Calculated properties

crystal  symmetry  system  method  remark  conduction band minimum below the vacuum level [eV]  lab value
Na2PtH6  Fm-3m  (110) surface, 5.1 Å film  TPSS  -  1.79  -
ordered In₀.₅Ga₀.₂₅Al₀.₂₅As₀.₇₅P₀.₂₅  Cm  (010) slab, 4.1 Å slab  GGA-PBEsol  -  3.70  -
2H ε-GaSe  -  freestanding sheet, N = 4 layers  MS2  -  3.84  GaSe (phase not stated): electron affinity = 3.35 eV
Sb₂SeTe₂  R3m  freestanding sheet, N = 2 layers  DFT-LDA  doubtful  4.37  -
wurtzite InN  P63mc  (10-10) surface, 6.2 Å film  optB88-vdW  -  4.60  InN (P63mc): electron affinity = 5.8 eV (approximate value)
ZrGeTe₄  Cmc2₁  (110) slab, 3.8 Å slab  HSE06@PBE  -  3.45  -
Bi₂InSbTe₆  Pm  freestanding sheet, 1 layer thick  r²SCAN+D3(BJ)  doubtful  4.76  -
InAl2N2P  P3m1  (11-20) surface, 6.9 Å film  GGA-PBEsol  -  4.50  -
β-Y2Si2O7  C2/m  (110) surface, 16.3 Å film  vdW-DF-cx  -  1.88  -
ordered Cd₀.₅Hg₀.₅Se₀.₅Te₀.₅  P3m1  (11-20) slab, 6.8 Å slab  r²SCAN  -  4.01  -
ordered Sc₀.₅In₀.₅N  P3m1  (11-20) slab, 3.6 Å slab  GGA-PBE  -  2.96  -
rock salt CsI  -  (001) slab, 3.8 Å slab  GGA-PBE  -  1.52  CsI (Pm-3m): electron affinity = 0.1 eV
β-MgCl2  P-3m1  sheet, 3 layers  r²SCAN  -  1.99  -
In₂GaAs₃  I-4m2  (100) slab, 8.4 Å slab  DFT-LDA  -  4.30  -
GeSiO4  Cmmm  (010) surface, 12.3 Å film  r²SCAN  -  5.25  -
alpha-MoO3  Pnma  sheet, 2 layers  vdW-DF-C09  -  6.90  MoO3 (Pnma): electron affinity = 6.4 eV